formula  symmetry  case  method  remark  result
monoclinic As2Se3  P2_1/c  Ba substitutional on As (Ba_As), 4e Wyckoff site, 3 Se neighbours, mean distance 2.42 Å  DD-RSH-CAM  this method missed its lab check  highest stable charge state 1 e; lowest value of q among the stable charge states -1 e
ordered ZnSe0.25S0.75  P-43m  C substitutional on Se (C_Se), ordered phase of the alloy  DD-RSH-CAM  a further charge may be stable; a charge may not be stable  highest stable charge state 4 e
MgZnSe2  P-4m2  C on Zn's site, an ordered alloy  DFT-HSE06  -  highest stable charge state 2 e; lowest value of q among the stable charge states -1 e
ordered AlSb0.75As0.25  P-43m  Se substitutional on Sb (Se_Sb), ordered phase of the alloy  DFT-HSE06  this method missed its lab check  highest stable charge state 1 e; lowest value of q among the stable charge states 0.00 e
ordered GeSe0.25S0.75  P-1  Be substitutional on Ge (Be_Ge), ordered-alloy cell, site 2i, S coordination number 3, mean interatomic distance to these S atoms 2.44 Å  r2SCAN+rVV10 with HSE06 band edges  a lower state may be missing; a charge may not be stable; a further charge may be stable  highest stable charge state 0.00 e; lowest value of q among the stable charge states -2 e
HfZrO4  Cmmm  K on Zr's site  DD-RSH-CAM  a further charge may be stable  highest stable charge state 1 e; lowest value of q among the stable charge states -3 e
TiZrPb2O6  R3m  Ag substitutional on Ti (Ag_Ti)  DFT-HSE06  -  highest stable charge state 1 e; lowest value of q among the stable charge states -3 e
Zn2SnO4  P4122  interstitial Ag  r2SCAN with HSE06 band edges  a lower state may be missing; a charge may not be stable; the carriers may be the host's own; the guest may have taken a host atom's site  highest stable charge state 4 e
zinc-blende GaSb  F-43m  interstitial Co  r2SCAN+rVV10 with HSE06 band edges  a lower state may be missing; a further charge may be stable  highest stable charge state 1 e; lowest value of q among the stable charge states 0.00 e
luzonite Ga0.75Al0.25As  -  Au substitutional on Ga (Au_Ga), ordered phase of the alloy  DD-RSH-CAM  a lower state may be missing  highest stable charge state 0.00 e
InAl3P4  P-43m  interstitial Zn, an ordered alloy  r2SCAN with HSE06 band edges  a lower state may be missing; a further charge may be stable  highest stable charge state 2 e; lowest value of q among the stable charge states 0.00 e
zircon-type ZrSiO4  -  Au substitutional on Zr (Au_Zr)  DD-RSH-CAM  the carriers may be the host's own; a charge may not be stable; a further charge may be stable  highest stable charge state 3 e
ordered Mg0.25Zn0.75Se  P-43m  Ag substitutional on Zn (Ag_Zn), ordered phase of the alloy  DFT-HSE06  -  highest stable charge state 1 e; lowest value of q among the stable charge states -1 e
rhombohedral Bi2Se3  R-3m  Be on Bi's site  DFT-HSE06  a further charge may be stable; this method missed its lab check  highest stable charge state 1 e; lowest value of q among the stable charge states -1 e
alpha-AlF3  R-3c  interstitial K  DD-RSH-CAM  a lower state may be missing; a further charge may be stable; this method missed its lab check  highest stable charge state 1 e; lowest value of q among the stable charge states 0.00 e
ordered Mg0.125Zn0.875Se  F-43m  As substitutional on Zn (As_Zn), chemically ordered alloy, 4b site, 4 Se neighbors, mean bond length 2.47 Å  DFT-HSE06  a charge may not be stable  highest stable charge state 2 e